Calculated properties

Calculations on a CuAg$_{7}$(110) slab (space group P4/mmm) (t$_{film}$ = 6.1 Å) with PET-OMAD-S (machine-learned potential) yield a surface energy of 1.20 J/m².

With r2SCAN+D3(BJ), we obtain for Ta$_{2}$In$_{2}$CO$_{7}$ (space group P$\bar{1}$) (dopants close together) (remark: doubtful: it includes the strain energy of another functional's geometry) an interaction energy of the pair (negative for attraction) of -5.199 eV.

With mBEEF, we obtain for a GaNiRuV(100) slab (space group I$\bar{4}$m2) (t$_{film}$ = 7.6 Å) a density of states within about 0.2 eV of the Fermi level of 0.747 states/eV per atom.

Calculations on Sr substituting for Ba in Ba4Ca5 (space group I4/mmm) (1 in 12) with r2SCAN+SOC (remark: doubtful: it includes the strain energy of another functional's geometry) yield a substitution energy of -0.05 eV.

With HSE06, we obtain for titanium incorporated on the antimony sublattice (TiSb) in SnSb$_{2}$Te$_{4}$ (space group R$\bar{3}$m) (on 1 of 8 sublattice sites) (remark: doubtful: it includes the strain energy of another functional's geometry) a substitution energy of -1.83 eV.

Calculations on zinc incorporated on the indium sublattice (ZnIn) in InPt$_{2}$Mg (space group P4/mmm) (on 1 of 8 sublattice sites) with r2SCAN yield a lattice constant a of 4.170 Å, a lattice constant c of 3.746 Å, a mean distance from the doped site to its 12 nearest neighbours of 2.803 Å and a change in volume per atom of -1.343 %.

With MS-PBEl, we obtain for Al$_{7}$Ag$_{2}$Y$_{3}$ (space group R$\bar{3}$m) a density of states within about 0.4 eV of the Fermi level of 0.351 states/eV per atom.

Calculations on Zr5AlSb3 (space group P63/mcm) with HSE06 yield a density of states within about 0.4 eV of the Fermi level of 0.370 states/eV per atom.